Calculated properties

According to GGA-PBE, the (0001) face of 2H-germanium (H-terminated 10.0 Å slab) has an electron affinity of 4.28 eV.
At the GGA-PBEsol level, the (100) surface of TiO2(B) (C2/m) (5.8 Å film) (remark: doubtful: a label or description may not fit the structure that was computed) shows an electron affinity of 4.25 eV. In experiments on TiO2 (phase not stated), the electron affinity is 4.2 eV (approximate, solar cell photoanode).
At the DFT-LDA level, the (0001) surface of ilmenite-type MgSnO3 (R-3) (14.1 Å film) shows an electron affinity of 3.16 eV.
At the HSE06@PBE level, the (010) face of Cd4SSe3 (Cm, monoclinic) (d_slab = 4.3 Å) shows an electron affinity of 3.60 eV.
According to GGA-PBE, the (110) face of scandium aluminum nitride (ScAlN2) (P4/mmm, tetragonal) (d_slab = 8.6 Å) has an electron affinity of 2.26 eV.
At the GGA-PBEsol level, the (001) face of rock-salt lead telluride (d_slab = 9.7 Å) shows an electron affinity of 3.79 eV. In the lab, PbTe (Fm-3m) shows an electron affinity of 4.6 eV.
At the r2SCAN+rVV10 level, a sheet of vanadium(III) oxychloride (VOCl) (Pmmn, orthorhombic) (layer number N = 1) shows an electron affinity of 5.44 eV.
According to PBEsol+D3, the (010) face of orthorhombic cesium lead bromide (d_slab = 4.7 Å) has an electron affinity of 2.45 eV.